Calculated properties

crystal	symmetry	system	lab value	functional	result
Bi2Se3O10	C2/c	Ni substituting for Se (3-fold site), 1 in 6	-	LDA	theoretical width of the largest electronic gap close to EF 1.551 eV; theoretical electronic gap between occupied and empty levels 0.144 eV
breyite (CaSiO3)	P-1	-	-	HSE06	theoretical width of the largest electronic gap close to EF 6.559 eV; theoretical electronic gap between occupied and empty levels 6.559 eV
manganese gallium oxide	#82	-	MnGa2O4 (cubic, Fd-3m): ordered moment = 3.6 μB (for Mn, 4.2 K)	HISS	theoretical width of the largest electronic gap close to EF 3.706 eV; theoretical electronic gap between occupied and empty levels 3.706 eV; highest spin magnetic moment among all atomic sites 4.332 μB
cordierite (Mg₂Al₄Si₅O₁₈)	-	neutral antisite Al on the Mg sublattice, calculated in a cell of 58 atoms	-	HSE06	theoretical width of the largest electronic gap close to EF 6.502 eV; theoretical electronic gap between occupied and empty levels 0.000 eV
BaMgAg2V2O8	P-3	-	-	r2SCAN0	theoretical width of the largest electronic gap close to EF 5.543 eV; theoretical electronic gap between occupied and empty levels 5.543 eV
hexagonal perovskite Ba₅Ta₄O₁₅	-	H incorporated on the O sublattice (site 3 of 3), 1 of 15 replaced	Ba5Ta4O15 (P-3m1): optical gap = 4.06 eV (undoped)	LAK	theoretical width of the largest electronic gap close to EF 3.257 eV; theoretical electronic gap between occupied and empty levels 0.000 eV
ordered WSe₀.₅Te₁.₅	-	sheet	-	HSE06	theoretical width of the largest electronic gap close to EF 1.594 eV; theoretical electronic gap between occupied and empty levels 1.594 eV
MgC2	P42/mnm	Te substituting for Mg, 1 in 8	-	RS-DDH	theoretical width of the largest electronic gap close to EF 2.062 eV; theoretical electronic gap between occupied and empty levels 2.062 eV